With DFT-r2SCAN, we obtain for Er₂Te₄O₁₁ in C2/c, monoclinic a density of 7.00 g cm⁻³ and a ΔE vs. competing phases of -11 meV/atom.
With DFT-r2SCAN, we obtain for Na₂MnSnSe₄ in I4̄, tetragonal a density of 3.81 g cm⁻³, a ΔE vs. competing phases of 0 meV/atom and a cohesive energy of the solid of 3.28 eV per atom.
With DFT-r2SCAN, we obtain for LuBO3 in Pnma a density of 7.58 g cm⁻³, a ΔE vs. competing phases of 90 meV/atom and a cohesive energy of the solid of 7.05 eV per atom. Experimentally, LuBO3 (phase not stated) has a density of 6.9 g/cm³.
Calculations on V₂CoB₆ in P6/mmm, hexagonal (ISPIN = 1) with DFT-r2SCAN yield a density of 5.43 g cm⁻³, a cohesive energy of the solid of 6.13 eV per atom and a DOS at the Fermi level of 0.56 per eV per atom.
With DFT-PBE, we obtain for AlSbO₃ in R3̄, rhombohedral a density of 3.93 g cm⁻³, a ΔE vs. competing phases of -18 meV/atom and a cohesive energy of the solid of 5.25 eV per atom.
With r²SCAN+D4, we obtain for Li₂YBiI₆ in P2₁/m, monoclinic a density of 4.86 g cm⁻³.
With r²SCAN+U, we obtain for CoRuO₄ in Cmmm, orthorhombic a density of 6.50 g cm⁻³, a ΔE vs. competing phases of 29 meV/atom and a DOS at the Fermi level of 0.14 per eV per atom.
With DFT-r2SCAN, we obtain for Li₃PaO₄ in P2/c, monoclinic a density of 5.87 g cm⁻³ and a cohesive energy of the solid of 5.66 eV per atom.
With DFT-r2SCAN, we obtain for Li2CdPb in R-3m a density of 6.97 g cm⁻³, a ΔE vs. competing phases of 22 meV/atom, a cohesive energy of the solid of 2.04 eV per atom and a DOS at the Fermi level of 0.28 per eV per atom.
Calculations on Ti₃Ta₂N₆ in I4̄m2, tetragonal with DFT-PBEsol yield a density of 9.09 g cm⁻³ and a DOS at the Fermi level of 0.23 per eV per atom.
Calculations on CsGaCl₄ (cesium tetrachlorogallate) in Ccce, orthorhombic with DFT-PBE yield a density of 2.45 g cm⁻³ and a cohesive energy of the solid of 3.09 eV per atom.
Calculations on MoO(PO₄) in P4/n, tetragonal with r²SCAN+rVV10 yield a density of 4.32 g cm⁻³, a ΔE vs. competing phases of -29 meV/atom and a cohesive energy of the solid of 5.67 eV per atom. In the lab, it shows a density of 4.19 g/cm³ (single crystal, X-ray density, X-ray diffraction).